DFT results

[DFT (r2SCAN)] Ag2HgPbS2TeSe in P1 (remark: without LO-TO splitting): top zone-centre optical mode = 269 cm^-1
[PET-MAD-S 1.6 (machine-learned potential)] HfPbGe2O8 in Pmmm (remark: without LO-TO splitting): top zone-centre optical mode = 790 cm^-1
[DFT-PBEsol] Ni3Co2Cu in P-3m1 (remark: without LO-TO splitting): top zone-centre optical mode = 277 cm^-1
[MACE-MPA-0 (machine-learned potential)] Mn2NiMoO6 in R3 (remark: without LO-TO splitting): top zone-centre optical mode = 590 cm^-1
[DFT-PBEsol] CaLiBi in I4/mmm, on the lattice of CaMgBi (remark: without LO-TO splitting): top zone-centre optical mode = 285 cm^-1
[DFT-PBEsol] AgCuSc2Se4 in I-42m, +1.5% strain applied along the [001] axis (remark: without LO-TO splitting): top zone-centre optical mode = 271 cm^-1
[DFT (r2SCAN)] BaMgZnGa2 in I-4m2, +2% strain applied along the [110] axis (remark: without LO-TO splitting): top zone-centre optical mode = 227 cm^-1
[DFT-PBEsol] ordered NaRbS0.5Se0.5 in P4mm (remark: doubtful; without LO-TO splitting): top zone-centre optical mode = 235 cm^-1
[DFT-PBEsol] Ag2Pd3Sn2 in R3m (remark: without LO-TO splitting): top zone-centre optical mode = 197 cm^-1
[DFT-PBEsol] BaYAgS3 in Cmcm (remark: without LO-TO splitting): top zone-centre optical mode = 290 cm^-1
[DFT-PBEsol] SrV2O6 in C2/m (remark: without LO-TO splitting): top zone-centre optical mode = 905 cm^-1
[HISS] Ag2CdSiSeTe3 in Cm, -1.2% (100) biaxial strain (remark: without LO-TO splitting): top zone-centre optical mode = 407 cm^-1